Calculated properties

With MS-PBEl, we obtain for Mg2 Pd1 Zn5 (I4/mmm, #139) a density of states within about 0.4 eV of the Fermi level of 0.310 states/eV per atom.